Task: estimate the DFT (r2SCAN) result for BaSrTa2N2O4 (I4mm).
Answer: density 8.121 g/cm^3, average nearest-neighbor distance ⟨dNN⟩ 2.103 angstrom, lattice parameter a 5.681 angstrom, c-axis lattice parameter 8.602 angstrom, average distance d_avg from Sr to the 12 nearest atoms 2.920 angstrom and average distance d_avg from Ba to the 12 nearest atoms 2.914 angstrom